Computed values

When the (0 1 0) face of ZrSn₂ (space group Fddd) (12.1 Å thick film) is calculated with r2SCAN, the density of states within about 0.2 eV of the Fermi level is 0.492 states/eV per atom. When a 2D form of HfTe₂ (space group P-3m1) (N = 2 layers) is calculated with r2SCAN, the density of states within about 0.2 eV of the Fermi level is 0.216 states/eV per atom. We ran PBEsol on the (110) surface of CeS (space group Fm-3m) (11.9 Å film) and found that its density of states within about 0.2 eV of the Fermi level is 2.951 states/eV per atom. We ran PBEsol on the (1 0 1) face of Na₂Au (space group I4/mcm) (8.7 Å thick film) (remark: doubtful) and found that its density of states within about 0.2 eV of the Fermi level is 0.322 states/eV per atom. We ran PBE on the (0 1 0) face of Pt₂NiCd (space group C2/m) (6.9 Å thick film) and found that its density of states within about 0.2 eV of the Fermi level is 1.391 states/eV per atom. We ran PBE on TiNbC2 (space group R-3m) and found that its density of states within about 0.2 eV of the Fermi level is 0.311 states/eV per atom and its mean Fermi velocity is 6.234 10⁵ m/s. When the (0 0 1) face of CaC2-type LaC₂ (16.3 Å thick film) is calculated with PBEsol, the density of states within about 0.2 eV of the Fermi level is 0.368 states/eV per atom. We ran PBEsol on ZnSnSb₂ (space group R3m) and found that its density of states within about 0.2 eV of the Fermi level is 0.132 states/eV per atom. When the (1 0 0) face of ordered W₀.₅Mo₀.₅Si₂ (space group C2/m) (11.7 Å thick film) is calculated with RPBE, the density of states within about 0.2 eV of the Fermi level is 0.384 states/eV per atom. When a sheet of GeGa2Te4 (space group R3m) (2 layers) is calculated with rVV10, the density of states within about 0.2 eV of the Fermi level is 0.302 states/eV per atom. We ran LDA on the (0001) face of FeRu₃ (space group P6₃/mmc) (10.4 Å thick film) (remark: doubtful) and found that its density of states within about 0.2 eV of the Fermi level is 1.318 states/eV per atom. When the (1 1 0) face of TiNbRu₂ (space group P4/mmm) (6.5 Å thick film) is calculated with AM05 (remark: doubtful), the density of states within about 0.2 eV of the Fermi level is 0.765 states/eV per atom. When the (100) surface of Hg3In (space group Pmmn) (8.5 Å film) is calculated with PBEsol (remark: doubtful), the density of states within about 0.2 eV of the Fermi level is 0.431 states/eV per atom. When the (0 0 1) face of MnFe₂Ni₃ (space group P2/m) (18.2 Å thick film) is calculated with PBEsol, the density of states within about 0.2 eV of the Fermi level is 1.049 states/eV per atom, the spin polarisation near the Fermi level is 0.19 % and the largest spin moment on one atom is 2.821 μB. When the (11-20) face of PdNiBi₂ (space group P-3m1) (6.4 Å thick film) is calculated with PBE, the density of states within about 0.2 eV of the Fermi level is 0.879 states/eV per atom. When a 2D form of In₂GaSeS₃ (space group P3m1) (N = 2 layers) is calculated with rev-vdW-DF2, the density of states within about 0.2 eV of the Fermi level is 0.428 states/eV per atom.